Computed values

With r²SCAN+rVV10, we obtain for Hg4Te3Se [Pmn21] a magnetic moment of 0.0 μB/atom.

Calculations on rhombohedral CdGa4Sb4Te [R3m] with r2SCAN yield a shear modulus of 29 GPa and a Young's modulus of 73 GPa.